Simulation summary

Crystal & Method & Remark & Migration energy of the substitutional tantalum–molybdenum vacancy complex along [001] [eV] & Migration energy of the substitutional tantalum–molybdenum vacancy complex along [1$\bar{3}$0] [eV] \\
\hline
diffusive transport of tantalum along the Σ5[001](310) symmetric tilt GB in molybdenum (bcc) & PBEsol & the same calculation in r2SCAN missed its lab check & 1.82 & 1.83 \\